We ran ωB97M-V//ωB97X-D3(BJ) on gaseous CrO2(OEt)2 (name: diethoxodioxochromium) and found that its energy change on structural relaxation of the anion after vertical electron attachment is -0.73 eV.
When the gas-phase dissociative electron attachment e⁻ + Ru(CO)2(tBu-dad) → Ru(CO)2 + tBu-dad⁻ (tBu-dad: 1,4-di-tert-butyl-1,4-diazabutadiene) is calculated with r²SCAN-D4//ωB97X-D3(BJ) (remark: not checked against measurements; a ground state's spin is unsure), the reaction threshold energy from thermochemistry at 0 K is 2.61 eV.
We ran LAK on r²SCAN geometries on a Ga atom (bonded to 4 O; 3.92 Å from the defect) at interstitial H (charge -1; as H on metal; nearest metals In at 1.7 Å, In at 2.3 Å, Ga at 3.0 Å, In at 3.1 Å and Ga at 3.1 Å) in amorphous In-Ga oxide (In:Ga = 1:2) (remark: such values missed their lab check; a learned potential made the glass; usually not the lowest form at this charge; the sign means little, as η is near 1) and found that its ⁷¹Ga QCC (C_Q) is 18.3 MHz.
When the aqueous-phase reaction of HF₂⁻ with SiH(SiH₃)₂-SiH₃ (Si cluster model) that breaks the Si-Si bond (no further explicit waters, etchant at 1 mol/L, direct path with no adduct) is calculated with PBE0-D3(BJ)/SMD//B3LYP-D4 (remark: this method missed its lab check; B3LYP-D4 and ωB97M-V disagree, so the saddle may be misplaced; a lower path may exist; with so few waters the barrier may be far off), the Gibbs energy of activation at 25 °C taken as the largest increase from the reactants or any preceding minimum is 91.9 kJ/mol and the per-bond log10 TST rate (rate in s⁻¹) for 1 M etchant at T = 25 °C is -3.3.
We ran HSE06 ΔSCF on r²SCAN+rVV10 geometries on a C atom (in C2H5S; bonded to 3 H and C) of reacted EtSH (split into C2H5S (on Y) and H (on O)) on fluorinated (111) surface of cubic bixbyite Y₂O₃ with 3.1 bridging F atoms per nm² (at a coverage of 0.52/nm²) (remark: its lab check passed, but had no case like this; other products may be lower) and found that its C 1s core ionization energy (relative to the vacuum level of the surface with no adsorbate, calibrated using one experimental peak) is 289.58 eV.
When the band of the symmetric Zr-C stretch of CH bonded to two C and Zr (mixed with the skeletal bend at Zr bonded to five C, two N and O; one mode per cell) at the reacting site after the step O-SiMe3* + ZrCp(NMe2)3 → O-Zr(C5H5)(NMe2)2* + SiMe3(NMe2) (earlier: SiMe3(NMe2) binds at O-H and loses NMe2 as HNMe2) on α-cristobalite SiO2(101) with 4.9 single silanols per nm² (1.6 nm² cell) is calculated with r²SCAN+rVV10 (remark: such values missed their lab check in r2SCAN+rVV10; the product may have lower forms; less sure, as it couples to atoms that were held), the vibrational frequency in the harmonic approximation is 327 cm-1 and the ω_harm (D in place of H) is 304 cm-1.
When an O atom (bonded to 2 Ga and 1 Zn at 1.87 to 1.97 Å) in a-GaZnO (Ga:Zn = 5:1) (quenched structure 3, no defects) is calculated with HSE06 on r²SCAN geometries (remark: such values missed their lab check; a learned potential made the glass), the ¹⁷O quadrupolar coupling constant C_Q is 5.96 MHz.
We ran HSE06 on interstitial H in amorphous In-Hf oxide (In:Hf = 5:1) (remark: a learned potential made the glass; not checked against measurements; some of its traps are shallow in r2SCAN, and may ionise in a larger cell) and found that its standard deviation across sites of the energy of a hydroxyl next to two trapped electrons relative to the hydride in charge state -1 is 0.40 eV.
We ran PBEsol on Be (P6₃/mmc) (fully relaxed (0001)[21̄1̄0] shear deformation) (remark: the same calculation in r2SCAN missed its lab check) and found that its theoretical strength in shear τth (first local maximum of the Cauchy stress) is 19.6 GPa.
We ran PBEsol on anatase TiO₂ co-doped with 1 P on Ti and 1 N on O sites per 16 formula units (most stable of the configurations tested, unstressed, P1 space group, axes in the ideal anatase setting with a ≤ b) (remark: not checked against measurements; the cell is polar, so this may be a frozen ferroelectric's response; includes local shifts around the defects) and found that its point-charge polarization with formal ionic charges is 10.2 μC/cm².
When the gas-phase ion-pair formation e⁻ + CuF(hfac) → CuF⁺ + hfac⁻ + e⁻ (hfac: hexafluoroacetylacetonato) is calculated with r²SCAN-D4//ωB97X-D3(BJ) (remark: not checked against measurements), the reaction threshold energy from thermochemistry at 0 K is 9.96 eV.
When the V(Ga)–Te(P) pair in GaP (charge +1, spin 3/2, about C3v symmetry, nucleus: Ga with 3 P at 2.34 to 2.35 Å and 1 Te at 2.68 Å, 4.58 Å from the atom with the most spin, mean of 3 alike) is calculated with r²SCAN on HSE06 geometries (remark: the ground state is unsure), the integrated spin magnetization in the atom's Voronoi volume is 0.029 electrons.
We ran r2SCAN on an O atom (bonded to 3 In and 1 Zn; 3.34 Å from the defect) at interstitial H (charge +1; as a hydroxyl; nearest metals In at 2.6 Å, In at 2.8 Å, In at 2.9 Å, In at 2.9 Å and In at 3.1 Å) in a-InZnO (In:Zn = 5:1) (remark: not checked against measurements; a learned potential made the glass; without the cell's charged background, about 0.2 eV higher per unit of positive charge; with the core hole its sign may differ) and found that its O 1s XPS binding energy shift (initial-state approximation) referenced to the mean of all O sites in the defect-free film is 0.33 eV and its initial-state O 1s core-level shift (CLS) from the same atom's binding energy in the pristine structure is 0.01 eV.
We ran r2SCAN on a V_O–2H complex near the HfO₂/GaN(0001) interface (interface 1 between GaN (Ga face, (0001)) and amorphous HfO₂, 0.8 Å into the HfO₂) (remark: one site in one model; includes a wider rearrangement of the stack; a lower structure may be missing; not checked against measurements) and found that its passivation reaction energy relative to H₂ molecules, with the Fermi level at GaN midgap (negative if exothermic) is -1.57 eV.
When an N atom (bonded to 2 C and Ga; accepting an H bond from O; one of 3 alike) of intact adsorbed Ga(NMe2)3 on surface-hydroxylated (0001) α-Al₂O₃ (areal density of bridging OH = 15.3 nm⁻²) (at a coverage of 0.73/nm²) is calculated with r²SCAN on r²SCAN+rVV10 geometries, the ground-state Bader charge of N is -1.27 e, the Bader charge of N with the core hole (hole charge included) is -1.19 e, the adsorbate Bader electron gain in the core-hole state (overstates charge transfer) is 0.15 and the initial-state N 1s CLS range over like atoms (max − min) is 0.37 eV.
We ran RPBE//rev-vdW-DF2 on the SiF₂CH₃* → CH₃* + SiF₂* step on the Ni/Si-terminated NiSi(010) slab (bulk axes ordered b < a < c) (remark: not checked against measurements) and found that its ΔE of reaction with adsorbates at infinite separation is -0.24 eV.
When O segregated at the Σ5 (310)[001] symmetric tilt grain boundary in fcc Au (lowest-energy interstitial site, one solute atom per 0.54 nm²) is calculated with r2SCAN (remark: this method missed its lab check; may depend strongly on the coverage), the segregation energy relative to an interstitial site in bulk Au (negative = favorable segregation) is -0.59 eV.
We ran ωB97M(2) with measured sublimation enthalpies and rev-vdW-DF2's formation energy of the solid on the reaction 7 AlH3(N(CH3)3)(g) + 3 [CuI]3(g) → Cu9Al4(s) + 3 AlI3(g) + 7 N(CH3)3(g) + 21/2 H2(g) (remark: the same calculation in ωB97M-V missed its lab check) and found that its reaction enthalpy at 298 K is -5.33 eV.
We ran HSE06 on r²SCAN geometries on an O atom (bonded to 1 In and 2 Zn at 1.94 to 2.14 Å) in amorphous In-Zn oxide (In:Zn = 1:5) (defect-free, quenched sample 5) (remark: such values missed their lab check; a learned potential made the glass) and found that its ¹⁷O quadrupolar coupling constant C_Q is 4.05 MHz.
When the Liᵢ–Zn(Ga) pair in monoclinic Ga₂O₃ (charge +2, spin 1, on the Ga site with 4 O at a mean 1.84 Å, about Cs symmetry, nucleus: Ga with 4 O at 1.82 to 1.86 Å, 3.25 Å from the atom with the most spin, mean of 2 alike) is calculated with DD-PBE0 on HSE06 geometries (remark: the isotropic part lacks core polarization), the gallium-69 contact hyperfine constant is -10.0 MHz and the b(⁶⁹Ga) (axial hf term, A∥ = a + 2b) is 0.25 MHz.
We ran rev-vdW-DF2 on an ordered monolayer of the carboxylic acid C12H25NO2 (R-COOH → RCOO* + ½ H2, R = 11-aminoundecyl) on bare RuAl(110) (3.99 molecules per nm², 1 per cell) (remark: this kind of calculation missed its lab check; r2SCAN+rVV10's magnetism here may be an artefact; such tilts were far too large) and found that its tilt angle of the tails relative to the surface normal is 45 °.
When C on O's site near the interface of amorphous SiO2 on β-Ga2O3(-201) (3.2 Å into the β-Ga2O3 from interface 1) is calculated with HISS (remark: one site in one model; includes a wider rearrangement of the stack; an unsure charge correction; its depth differs with its charge; the same calculation in HSE06 missed its lab check), the E(+6/+4) − EV(β-Ga₂O₃) is 2.62 eV.
When perovskite BaZrO3 with 1 Zn for Zr and 2 Ta for Zr in 8 formula units (lowest arrangement found, stress-free, space group P4/mmm, pseudocubic axes a ≤ b ≤ c, single domain at 0 K and fixed strain) is calculated with r²SCAN+rVV10 with PBEsol's Born charges and ε∞ (remark: not checked against measurements; its symmetry isn't settled), the effective dielectric constant along the c axis over a ±1 MV/cm field range is 54.3, the c-axis induced polarization at E = 1 MV/cm is 4.72 μC/cm² and the stored energy density at 1 MV/cm along the c axis is 2.31 J/cm³.
When the V(O)–Al(La) pair in hexagonal La₂O₃ (P3̄m1) (charge +1, at a 6-fold site of O, C1 but nearly Cs symmetry, local vibrational mode: the 3rd highest of 4, mostly of atoms other than the defect's Al) is calculated with HSE06 at r²SCAN's lattice (remark: its lab check passed, but had no case like this), the vibrational frequency in the harmonic approximation is 660 cm-1.
When the gas-phase dissociation Pt(MeCp)Me2(NH2) → Pt(MeCp)Me2 + NH2 is calculated with B2GP-PLYP-D3(BJ)//ωB97X-D3(BJ) (remark: not checked against measurements), the bond dissociation energy D_0 is 2.19 eV.
We ran HSE06-D3(BJ)//r²SCAN+rVV10 on the ligand transfer F* + HBr → Br* + HF, which hands Br to a top Ga atom (originally bonded to 5 F) on fivefold-coordinated site on GaF₃(011̄2) (cell area 2.01 nm²) (remark: not checked against measurements) and found that its reaction energy from the separated reactants to the separated products is -0.32 eV, its final-state energy before desorption, relative to the separated reactants is -1.54 eV and its ΔE_des of the gaseous product is 1.21 eV.
When an O atom (neighbours Ga at 1.82 Å (which has 4 O), Ga at 1.89 Å (4 O), In at 2.12 Å (6 O); 2.58 Å from the defect) at interstitial H (charge -1; as H on metal; nearest metals Ga at 1.7 Å, Zn at 1.7 Å, Zn at 2.7 Å, Ga at 3.3 Å and Ga at 3.3 Å) in amorphous form of InGaZnO₄ is calculated with HSE06 ΔSCF on r²SCAN geometries (remark: not checked against measurements; a learned potential made the glass; usually not the lowest form at this charge; includes a lasting rearrangement of the glass; without the cell's charged background, about 0.2 eV higher per unit of positive charge), the ΔBE(O 1s) relative to the O mean in the defect-free film is -0.14 eV.
When layered hexagonal (held flat) Al0.75Sc0.25N with C on 4.17% of the anion sites and O on 4.17% of the anion sites (no applied stress, one SQS realization with cell contents Al₃₆Sc₁₂C₂N₄₄O₂) is calculated with r²SCAN+rVV10, the effective coordination number of aluminum is 4.4, the average bond length of Al is 1.959 Å, the effective coordination number of scandium is 4.9, the average bond length of Sc is 2.112 Å, the effective coordination number of nitrogen is 4.5 and the average bond length of N is 1.988 Å.
When N on C's site at the perfect screw dislocation in SiC (F4̄3m) (Burgers vector 1/2⟨110⟩, line along ⟨110⟩, core structure: glide set, reconstructed with a double period, one defect per 12.3 Å of line) is calculated with HSE06 on r²SCAN geometries (remark: the same calculation in r2SCAN missed its lab check in Si; for the charge and state that HSE06 prefers), the defect–dislocation interaction energy at defect charge q = +1, with attraction counted as positive is 0.35 eV.
We ran RPBE ΔSCF on r²SCAN+rVV10 geometries on a C atom (bonded to 3 H and N; one of 4 alike) of intact adsorbed Hf(NEtMe)4 on bare Cu(111) (coverage 0.67 per nm²) (remark: its lab check passed, but had no case like this) and found that its EB(C 1s) (EF = 0, calibrated to one experimental line) is 285.31 eV.
When a surface Ir atom (bonded to 9 Ir, and to N of the adsorbate; 1.1 Å below the adsorbate-free surface's top heavy atom) beside intact adsorbed SiH3(NMe2) on Ir(111), with a quarter layer of O in fcc hollows (2×2) (coverage 0.98 per nm²) is calculated with r²SCAN on r²SCAN+rVV10 geometries (remark: at best metastable, as a reacted form is lower), the ground-state Bader charge of Ir is 0.11 e and the Bader charge of Ir with the core hole (hole charge included) is -0.05 e.
When InMe3 adsorbed on a free monolayer of MoSe2 (coverage 0.66 × 10¹⁴ cm⁻², molecular state) is calculated with HSE06-D3//r²SCAN+rVV10 (remark: not checked against measurements), the adsorption energy E_ads (negative = exothermic) is -0.85 eV.